First-principles data

VPtS3Se in P3m1 | rVV10+SOC | total magnetic moment per atom 0.17 μ_B/atom
cubic Mn1 Ni1 Ta1 Ti1 in F-43m, biaxially strained by -0.5% in the (001) plane | r²SCAN (remark: without LO-TO splitting) | highest Γ-point phonon frequency 268 1/cm
Zr3AgAu5Al3 in Imm2 | HSEsol+SOC | calculated energy band gap 0.00 eV
monoclinic O8 Sn1 Zr3 in Cm | r²SCAN | ω_max(Γ) of the simulation cell 837.6 1/cm | ΔH_mix relative to SnO2 (C2/m) and ZrO2 (C2/m) -2.214 meV/atom
trigonal Hg1 Mg3 S2 Te2 in P3m1 | SevenNet-l3i5 (machine-learned potential) (remark: without LO-TO splitting) | highest Γ-point phonon frequency 331 1/cm
orthorhombic Cd1 Te2 Zn1 in Pmc2_1, [100]–[001] shear strain: +3% | GGA-PBEsol (remark: doubtful) | average electronic part of the relative permittivity 8.773 | polarization-averaged long-wavelength refractive index 2.962
tetragonal Ge1 Nb1 Ru4 Zn2 in P4/mmm | GGA-PBEsol | compression modulus 240 GPa
cubic Ag1 Al1 Mg1 Ni1 in F-43m | r²SCAN | enthalpy of formation -0.21 eV per atom
rhombohedral As2 Cu3 K1 Rb2 in R-3m | PET-MAD-S 1.6 (machine-learned potential) | single-crystal elastic constant C44 8.30 GPa | ω_max(Γ) of the simulation cell 279.7 1/cm | Poisson's ratio (Hill) 0.377 | aggregate compressional wave velocity VP 2.672 km/s | polycrystalline transverse sound velocity 1.188 km/s | elastic Debye temperature θD 133.3 K
La2Au4ZnGaIn2 in C222 | GGA-PBEsol | average volume per atom 22.0 Å³/atom
Ni6AlSi in P4/mmm | optB88-vdW | calculated energy band gap 0.00 eV
tetragonal Al3 Au4 Hf1 in P4/mmm | HSE | density of states within about 0.2 eV of the Fermi energy 0.212 states/eV per atom